Computed values

Q: What does HISS give for Al incorporated on the Ge sublattice in GeRh4TiZn2 (P4/mmm, No. 123) (1 in every 4 substituted)?
A: The electronic DOS in a window of about ±0.4 eV centered on the Fermi energy is 0.173 states/eV per atom.

Q: What does hybrid DFT (HSE06) give for Sb substituting for V in D022 VPt3 (I4/mmm) (1 in 8)?
A: The electronic DOS in a window of about ±0.4 eV centered on the Fermi energy is 0.577 states/eV per atom, the spin polarization P close to the Fermi level is 26.32 %, the net magnetic moment of the simulation cell (spin only) is 9.388 μB and the largest single-site spin moment (m_max) is 1.938 μB.